Calculated properties

Q: What does DFT-r2SCAN give for As$_3$Ga$_6$P$_2$Sb (Cm) (+6.75% [100]/[010] shear strain)?
A: The calculated smallest direct gap is 0.445 eV.

Q: What does PBEsol+D3(BJ) give for Al$_2$GaSb$_3$ (P3m1)?
A: The volume per atom is 28.1 Å³/atom.